Simulation summary

At the MACE-MPA-0 (machine-learned potential) level, WPtSi in Cmcm (remark: doubtful: it relaxed to a cell whose proportions differ from the given one's by over 8%) shows a formation energy per atom of -0.07 eV/atom.
According to DFT-PBE, NbSi7C8 in R3m has a formation energy per atom of -0.16 eV/atom.
According to DFT (LDA), In2SbAs in P4mm has a formation energy per atom of 0.02 eV/atom.
According to WC, ordered SrZr0.5Hf0.5O3 in Pmm2 (remark: doubtful: it includes the strain energy of another functional's geometry) has a formation energy per atom of -3.50 eV/atom.
According to DFT-PBE, Zr3Ge3N8 in R-3m has a formation energy per atom of -0.55 eV/atom.
According to MACE-MPA-0 (machine-learned potential), Sr2TiSnO6 in P4/mmm has a formation energy per atom of -2.81 eV/atom.
At the DFT-PBE level, BaNiAuGa2 in P4/nmm shows a formation energy per atom of -0.47 eV/atom.
According to PET-OMat-S (machine-learned potential), FeNiCdPb in P4mm has a formation energy per atom of 0.40 eV/atom.
At the SevenNet-l3i5 (machine-learned potential) level, La2PbSnO6 in R-3 shows a formation energy per atom of -2.38 eV/atom.
According to DFT-PBE, Ga3P2As in Imm2 has a formation energy per atom of -0.42 eV/atom.
According to DFT-PBEsol, ordered Hf0.5Ti0.5N in P-6m2 has a formation energy per atom of -1.86 eV/atom.
At the DFT-PBEsol level, ordered Hg0.5Zn0.5S in P3m1 shows a formation energy per atom of -0.46 eV/atom.
According to DFT (LDA), Ga2BiI in P3m1 (remark: doubtful: it includes the strain energy of another functional's geometry) has a formation energy per atom of -0.04 eV/atom.
At the SevenNet-l3i5 (machine-learned potential) level, LiAuTa2O6 in R3 shows a formation energy per atom of -2.19 eV/atom.
At the SevenNet-l3i5 (machine-learned potential) level, ScY2Al2N5 in R3m shows a formation energy per atom of -1.30 eV/atom.
At the DFT-PBE level, Mg5HgS3Te3 in P3m1 shows a formation energy per atom of -0.90 eV/atom.